Computed values

CuPt-ordered GaAlAs2 [R3m] by DFT-r2SCAN → volume 22.8 Å³/atom
InAs [Immm, orthorhombic] by DFT-PBE → density of states within about 0.4 eV of the Fermi level 0.540 states/eV per atom